First-principles data

| formula | symmetry | system | functional | remark | principal ⁴⁵Sc hyperfine value (smallest in size) [MHz] | principal ⁴⁵Sc hyperfine value (middle in size) [MHz] | principal ⁴⁵Sc hyperfine value (largest in size) [MHz] | core-polarization part of the isotropic ⁴⁵Sc hyperfine coupling [MHz] |
|---|---|---|---|---|---|---|---|---|
| ordered Hf0.5Zr0.5O2 | Pc | scandium incorporated on the hafnium sublattice next to fluorine incorporated on the oxygen sublattice, polar orthorhombic phase, Hf and Zr in alternate (001) planes, charge +1, spin 1/2, on the O site with 2 Hf and 1 Zr at a mean 2.11 Å, about C1 symmetry, nucleus: Sc with 6 O at 2.07 to 2.25 Å and 1 F at 2.15 Å, part of the defect, 2.25 Å from the atom with the most spin | DFT-HSE06 | transition-metal guests' couplings missed their lab check; a lower, rearranged state exists | -7.53 | -9.81 | -10.5 | 1.10 |
| wurtzite GaN | P63mc | Ca on Ga's site next to Sc on Ga's site, charge 0, spin 1/2, about C1 symmetry, nucleus: Sc with 4 N at 2.01 to 2.08 Å, part of the defect, 4.9 Å from the atom with the most spin | DFT-HSE06 | transition-metal guests' couplings missed their lab check | -0.08 | 0.20 | -0.28 | -0.01 |